Simulation summary

[HSE06 ΔSCF on r2SCAN geometries] amorphous In-Ga-Zn oxide (In:Ga:Zn = 3:1:2), In atom (with a share of the trapped electrons; neighbours O at 2.20, 2.26, 2.28, 2.40 and 2.59 Å; nearest metal In at 2.90 Å; 2.02 Å from the defect) at an O vacancy (charge 0; the missing O was bonded to 4 In; nearest metals In at 2.0 Å, In at 2.1 Å, In at 2.2 Å, In at 2.6 Å and Ga at 3.5 Å) (remark: not checked against measurements; a learned potential made the glass; includes a lasting rearrangement of the glass): In 3d XPS binding energy shift vs. the mean over In atoms in the defect-free film = -0.27 eV
[r2SCAN + one-dimensional multiphonon theory with HSE06 coupling] wurtzite GaN [P63mc], Sn on Ga's site next to interstitial H, net spin 1 μB at charge +1 and 0 μB at charge 0, in a metastable form at charge +1 (remark: one charge is never the lowest (negative U); other routes probably dominate; such values missed their lab check badly, and real capture can be far faster): direct multiphonon-emission cross section for conduction-band electron capture at 300 K, q = +1 = 1.2e-14 cm²